Computed values

(221) cubic N1 Sc3 Zr1 surface (space group Pm3̄m, no. 221); r²SCAN; work function 3.31 eV
Mn4TiN5 (space group I4/m); r²SCAN; energy of formation -0.84 eV/atom
(100) tetragonal Ba1 Cu2 O2 surface (space group I4₁/amd, no. 141); r²SCAN (remark: may be polar); surface energy 0.86 J/m2
tetragonal Cd3 Mg4 S5 Se2 (space group I4̄m2, no. 119); r²SCAN; density 3.62 g/cm³; energy above competing phases 27 meV/atom; cohesive energy 3.40 eV/atom
(21̄1̄2) trigonal P3 S6 Tm7 surface (space group P3̄1m, no. 162), against: TiO2; band alignment in G0W0 (on r2SCAN's bands) (remark: 4f levels left out); ionisation energy by G0W0 5.49 eV; electron affinity by G0W0 4.10 eV; barrier for holes from rutile TiO2 by G0W0 -2.67 eV; limiting barrier from rutile TiO2 by G0W0 -2.67 eV
KFe2Ni (space group Cmcm); r²SCAN; density 3.57 g/cm³; cohesive energy 3.03 eV/atom; states at Fermi level 0.626 per eV per atom
(331) cubic Al1 Fe1 Rh2 surface (space group Fm3̄m, no. 225); r²SCAN; work function 4.43 eV
(112̄) monoclinic Hf1 N4 Sc5 surface (space group C2/m, no. 12); r²SCAN; work function 2.62 eV